Computed values

According to mTASK, TaSi3C2Ge2 (P-4m2, no. 115) has a DOS within ~0.2 eV of E_F of 0.298 states/eV per atom.